DFT results

phonons alone in r2SCAN, at 300 K predicts that CrB-type scandium monosilicide (spin-orbit: if heavy) has a r2SCAN electron-phonon resistivity at 300 K, SOC-corrected where applicable of 17.71 μΩ-cm and an electron mean free path λ at 300 K (r2SCAN, with any SOC correction) of 9.3 nm.
the Boltzmann equation for a metal (on r2SCAN's electron-phonon coupling, with PBEsol's spin-orbit correction) gives WReCoB2 (Imm2) (spin-orbit: if heavy) a r2SCAN electron-phonon resistivity at 300 K, SOC-corrected where applicable of 37.96 μΩ-cm, an electrical resistivity due to phonon scattering at 300 K along the least resistive direction of 28.56 μΩ-cm, an electrical resistivity anisotropy ratio (max/min) of 2.03, an electron mean free path λ at 300 K (r2SCAN, with any SOC correction) of 4.4 nm, an electron transport relaxation time τ_tr at 300 K (Drude model, r2SCAN, incl. any SOC correction) of 11.2 fs and an electrical resistivity of a square nanowire 8 nm wide at 300 K (r2SCAN, with any SOC correction) of 40.1 μΩ-cm.
the Boltzmann equation for a metal (on r2SCAN's electron-phonon coupling, with PBEsol's spin-orbit correction) predicts that La4GeTe3 (I4/mmm) (spin-orbit: if heavy) has a r2SCAN electron-phonon resistivity at 300 K, SOC-corrected where applicable of 29.76 μΩ-cm, a ρ_ph(300 K) along the best-conducting direction (r2SCAN, SOC-corrected where applicable) of 27.61 μΩ-cm, a ρ_max/ρ_min over directions (r2SCAN, SOC-corrected where applicable) of 1.28, an electron mean free path λ at 300 K (r2SCAN, with any SOC correction) of 8.1 nm, an electron transport relaxation time τ_tr at 300 K (Drude model, r2SCAN, incl. any SOC correction) of 13.0 fs and an electrical resistivity of a square nanowire 8 nm wide at 300 K (r2SCAN, with any SOC correction) of 46.4 μΩ-cm.
the Boltzmann equation for a metal (on r2SCAN's electron-phonon coupling, with PBEsol's spin-orbit correction) predicts that Nb2PtTe6 (C2/m) (spin-orbit: if heavy) has a r2SCAN electron-phonon resistivity at 300 K, SOC-corrected where applicable of 141.58 μΩ-cm, an electrical resistivity due to phonon scattering at 300 K along the least resistive direction of 71.30 μΩ-cm, an electrical resistivity anisotropy ratio (max/min) of 5.62, an electron mean free path λ at 300 K (r2SCAN, with any SOC correction) of 3.5 nm, an electron transport relaxation time τ_tr at 300 K (Drude model, r2SCAN, incl. any SOC correction) of 8.5 fs and an electrical resistivity of a square nanowire 8 nm wide at 300 K (r2SCAN, with any SOC correction) of 87.3 μΩ-cm.
the Boltzmann equation for a metal (on r2SCAN's electron-phonon coupling, with PBEsol's spin-orbit correction) gives Sr2PtGa (Amm2) (spin-orbit: if heavy) a r2SCAN electron-phonon resistivity at 300 K, SOC-corrected where applicable of 32.57 μΩ-cm, an electrical resistivity due to phonon scattering at 300 K along the least resistive direction of 19.20 μΩ-cm, an electrical resistivity anisotropy ratio (max/min) of 4.89, an electron mean free path λ at 300 K (r2SCAN, with any SOC correction) of 6.9 nm, an electron transport relaxation time τ_tr at 300 K (Drude model, r2SCAN, incl. any SOC correction) of 11.2 fs and an electrical resistivity of a square nanowire 8 nm wide at 300 K (r2SCAN, with any SOC correction) of 26.6 μΩ-cm.
the Boltzmann equation for a metal (on r2SCAN's electron-phonon coupling, with PBEsol's spin-orbit correction) predicts that Sc2TaC2 (P-3m1) (spin-orbit: if heavy) has a r2SCAN electron-phonon resistivity at 300 K, SOC-corrected where applicable of 17.12 μΩ-cm, a ρ_ph(300 K) along the best-conducting direction (r2SCAN, SOC-corrected where applicable) of 12.41 μΩ-cm, a ρ_max/ρ_min over directions (r2SCAN, SOC-corrected where applicable) of 5.75, an electron mean free path λ at 300 K (r2SCAN, with any SOC correction) of 10.7 nm, an electron transport relaxation time τ_tr at 300 K (Drude model, r2SCAN, incl. any SOC correction) of 17.9 fs and an electrical resistivity of a square nanowire 8 nm wide at 300 K (r2SCAN, with any SOC correction) of 24.5 μΩ-cm.
phonons alone in r2SCAN, at 300 K predicts that Y4InSe3 (R-3m) (spin-orbit: if heavy) has a r2SCAN electron-phonon resistivity at 300 K, SOC-corrected where applicable of 70.93 μΩ-cm and an electron mean free path λ at 300 K (r2SCAN, with any SOC correction) of 3.3 nm.
the Boltzmann equation for a metal (on r2SCAN's electron-phonon coupling, with PBEsol's spin-orbit correction) gives Sc3HfN4 (Pm-3m) (spin-orbit: if heavy) a r2SCAN electron-phonon resistivity at 300 K, SOC-corrected where applicable of 11.31 μΩ-cm, a ρ_ph(300 K) along the best-conducting direction (r2SCAN, SOC-corrected where applicable) of 11.31 μΩ-cm, a ρ_max/ρ_min over directions (r2SCAN, SOC-corrected where applicable) of 1.00, an electron mean free path λ at 300 K (r2SCAN, with any SOC correction) of 16.4 nm, an electron transport relaxation time τ_tr at 300 K (Drude model, r2SCAN, incl. any SOC correction) of 16.9 fs and an electrical resistivity of a square nanowire 8 nm wide at 300 K (r2SCAN, with any SOC correction) of 25.4 μΩ-cm.
the Boltzmann equation for a metal (on r2SCAN's electron-phonon coupling, with PBEsol's spin-orbit correction) predicts that Zr4AsTe5 (C2/m) (spin-orbit: if heavy) has a r2SCAN electron-phonon resistivity at 300 K, SOC-corrected where applicable of 175.36 μΩ-cm, an electrical resistivity due to phonon scattering at 300 K along the least resistive direction of 99.30 μΩ-cm, an electrical resistivity anisotropy ratio (max/min) of 5.68, an electron mean free path λ at 300 K (r2SCAN, with any SOC correction) of 2.8 nm, an electron transport relaxation time τ_tr at 300 K (Drude model, r2SCAN, incl. any SOC correction) of 7.5 fs and an electrical resistivity of a square nanowire 8 nm wide at 300 K (r2SCAN, with any SOC correction) of 124.7 μΩ-cm.
phonons alone in r2SCAN, at 300 K gives LiTi4N5 (I4/m) (spin-orbit: if heavy) a r2SCAN electron-phonon resistivity at 300 K, SOC-corrected where applicable of 29.65 μΩ-cm and an electron mean free path λ at 300 K (r2SCAN, with any SOC correction) of 4.8 nm.
the Boltzmann equation for a metal (on r2SCAN's electron-phonon coupling, with PBEsol's spin-orbit correction) gives Th (Fm-3m) (spin-orbit: if heavy) a r2SCAN electron-phonon resistivity at 300 K, SOC-corrected where applicable of 14.10 μΩ-cm, a ρ_ph(300 K) along the best-conducting direction (r2SCAN, SOC-corrected where applicable) of 14.10 μΩ-cm, a ρ_max/ρ_min over directions (r2SCAN, SOC-corrected where applicable) of 1.00, an electron mean free path λ at 300 K (r2SCAN, with any SOC correction) of 6.6 nm, an electron transport relaxation time τ_tr at 300 K (Drude model, r2SCAN, incl. any SOC correction) of 8.9 fs and an electrical resistivity of a square nanowire 8 nm wide at 300 K (r2SCAN, with any SOC correction) of 25.0 μΩ-cm.
phonons alone in r2SCAN, at 300 K gives SrPd4As2 (Cmmm) (spin-orbit: if heavy) a r2SCAN electron-phonon resistivity at 300 K, SOC-corrected where applicable of 48.54 μΩ-cm and an electron mean free path λ at 300 K (r2SCAN, with any SOC correction) of 3.9 nm.
the Boltzmann equation for a metal (on r2SCAN's electron-phonon coupling, with PBEsol's spin-orbit correction) predicts that W2AlB2 (Cmmm) (spin-orbit: if heavy) has a r2SCAN electron-phonon resistivity at 300 K, SOC-corrected where applicable of 14.52 μΩ-cm, an electrical resistivity due to phonon scattering at 300 K along the least resistive direction of 7.21 μΩ-cm, an electrical resistivity anisotropy ratio (max/min) of 5.94, an electron mean free path λ at 300 K (r2SCAN, with any SOC correction) of 8.9 nm, an electron transport relaxation time τ_tr at 300 K (Drude model, r2SCAN, incl. any SOC correction) of 13.5 fs and an electrical resistivity of a square nanowire 8 nm wide at 300 K (r2SCAN, with any SOC correction) of 12.6 μΩ-cm.
phonons alone in r2SCAN, at 300 K gives V8Rh (R-3) (spin-orbit: if heavy) a r2SCAN electron-phonon resistivity at 300 K, SOC-corrected where applicable of 25.49 μΩ-cm and an electron mean free path λ at 300 K (r2SCAN, with any SOC correction) of 3.5 nm.
the Boltzmann equation for a metal (on r2SCAN's electron-phonon coupling, with PBEsol's spin-orbit correction) gives Th2Cu2Sn (P4/mbm) (spin-orbit: if heavy) a r2SCAN electron-phonon resistivity at 300 K, SOC-corrected where applicable of 53.19 μΩ-cm, an electrical resistivity due to phonon scattering at 300 K along the least resistive direction of 46.76 μΩ-cm, an electrical resistivity anisotropy ratio (max/min) of 1.57, an electron mean free path λ at 300 K (r2SCAN, with any SOC correction) of 4.3 nm, an electron transport relaxation time τ_tr at 300 K (Drude model, r2SCAN, incl. any SOC correction) of 8.8 fs and an electrical resistivity of a square nanowire 8 nm wide at 300 K (r2SCAN, with any SOC correction) of 73.3 μΩ-cm.
the Boltzmann equation for a metal (on r2SCAN's electron-phonon coupling, with PBEsol's spin-orbit correction) predicts that Sc4Bi3Se (P-6m2) (spin-orbit: if heavy) has a r2SCAN electron-phonon resistivity at 300 K, SOC-corrected where applicable of 47.48 μΩ-cm, a ρ_ph(300 K) along the best-conducting direction (r2SCAN, SOC-corrected where applicable) of 40.90 μΩ-cm, a ρ_max/ρ_min over directions (r2SCAN, SOC-corrected where applicable) of 1.71, an electron mean free path λ at 300 K (r2SCAN, with any SOC correction) of 7.7 nm, an electron transport relaxation time τ_tr at 300 K (Drude model, r2SCAN, incl. any SOC correction) of 18.8 fs and an electrical resistivity of a square nanowire 8 nm wide at 300 K (r2SCAN, with any SOC correction) of 63.6 μΩ-cm.